Computed values

Crystal	Symmetry	System	Functional	Remark	Result
HfSiO4	I41/amd	C on Hf's site	DFT-HSE06	the carriers may be the host's own; a charge may not be stable; the host's gap may be too narrow	transition level above valence band (+4/+2) 0.49 eV; transition level below conduction band (+4/+2) 6.75 eV
amorphous As2Se3	-	one H2O molecule, at one cell's bottleneck, centred 2.07 Å from the nearest atom of the undisturbed glass, closest contact H to Se 2.15 Å	r2SCAN on r2SCAN+rVV10 geometries	not checked against measurements; a learned potential made the glass; one of the path's saddles is unconfirmed, so the barrier may be too low; a lower path may be missing	barrier to permeation (highest point of the easiest path through the glass, relative to the free gas) 0.62 eV; barrier to diffusion (highest point of the easiest path through the glass, relative to the lowest site) 0.94 eV
silicon dangling bond with three carbon back bonds near the interface between SiO2 and the polar surfaces of 4H-SiC	-	0.8 Å into the 4H-SiC from interface 1, the Si face, (0001), of 4H-SiC against SiO2, total charge 0, reaction: Si-F + H2O → Si-OH + HF	r2SCAN + harmonic transition-state theory	one path at one site in one model; only H's modes are counted, with one too many at the saddle; no tunnelling; not checked against measurements	kinetic isotope effect on the forward rate, hydrogen over deuterium (at 125 °C) 2.0; kinetic isotope effect on the forward rate, hydrogen over deuterium (at 400 °C) 1.5; kinetic isotope effect on the reverse rate, hydrogen over deuterium (at 125 °C) 1.5; kinetic isotope effect on the reverse rate, hydrogen over deuterium (at 400 °C) 1.3
m-hafnium oxide	-	titanium–lithium defect pair (Ti(Hf)–Li(i)), charge +1, atom: Ti with 7 O at 1.91 to 2.49 Å and 1 Li at 2.37 Å, part of the defect	PBEsol ΔSCF on r2SCAN geometries	such values missed their lab check, which had only other elements	core-level Ti 2p binding-energy shift (relative to Ti on Hf's site at charge 0) 0.22 eV